When the etch reaction ZnCl2(s) + NMe3(g) → ZnCl2(NMe3)(g) of bulk ZnCl2 crystal (space group Pna21) is calculated with ωB97M-V//r²SCAN+rVV10 (remark: only r2SCAN+rVV10 has a lab check's verdict), the overall reaction energy per atom removed is 0.45 eV.
We ran RPBE//r²SCAN+rVV10 on the reaction Ga* + 3 F* + 2 PMe3(g) → Ga vacancy + GaF3(PMe3)2(g) at a top Ga atom (originally bonded to 3 F and 2 O) on fluorinated β-Ga2O3(010), with 11.6 F per nm² (1.37 nm² cell) (remark: not checked against measurements; the surface is metastable, as it has a lower form) and found that its overall reaction energy per atom removed is 0.47 eV.
When the etch reaction GaF3(s) + HNMe2(g) → GaF2(NMe2)(g) + HF(g) of bulk GaF3 crystal (space group R-3c) is calculated with HSE06-D3(BJ)//r²SCAN+rVV10 (remark: only r2SCAN+rVV10 has a lab check's verdict), the overall reaction energy per atom removed is 2.72 eV.
We ran RPBE//r²SCAN+rVV10 on the reaction Hf* + 4 Cl* + 4 HI(g) → Hf vacancy + HfI4(g) + 4 HCl(g) at a top Hf atom (originally bonded to 4 O and 3 Cl) on Cl-covered monoclinic HfO2(-111), 9.2 Cl atoms/nm² (1.31 nm² surface cell) (remark: r2SCAN+rVV10 missed its lab check on which materials etch; includes the strain of a crowded layer; may include a rearrangement of the surface) and found that its overall reaction energy per atom removed is -1.86 eV.
We ran r²SCAN+rVV10 on the reaction Hf* + 4 F* + 2 pyridine(g) → Hf vacancy + HfF4(py)2(g) (py = pyridine) at a top Hf atom (originally bonded to 6 F) on HfF4 in the amorphous phase (1.39 nm² surface cell) (remark: not checked against measurements; one site of one small amorphous model) and found that its overall reaction energy per atom removed is 0.72 eV.
When the etch reaction TiO2(s) + 4 CF3COOH(g) → Ti(CF3COO)4(g) + 2 H2O(g) of bulk TiO2 crystal (space group P42/mnm) is calculated with ωB97M-V//r²SCAN+rVV10 (remark: only r2SCAN+rVV10 has a lab check's verdict), the overall reaction energy per atom removed is 1.02 eV.
We ran rev-vdW-DF2//r²SCAN+rVV10 on the reaction Zr* + 4 F* + NH3(g) → Zr vacancy + ZrF4(NH3)(g) at a top Zr atom (originally bonded to 6 F) on (100) face of β-ZrF4 (1.54 nm² surface cell) (remark: not checked against measurements) and found that its overall reaction energy per atom removed is 1.63 eV.
When the reaction Al* + 3 F* + 2 CH3OH(g) → Al vacancy + AlF(OCH3)2(g) + 2 HF(g) at a top Al atom (originally bonded to 3 F and 3 O) on fluorine-passivated α-Al2O3(0001) with 10.2 fluorine atoms per nm² (1.37 nm² cell of a rebuilt version of the surface) is calculated with RPBE//r²SCAN+rVV10 (remark: r2SCAN+rVV10 missed its lab check on which materials etch; the starting site has a lower form; the surface has many rebuilt forms, and lower ones may exist), the overall reaction energy per atom removed is 3.92 eV.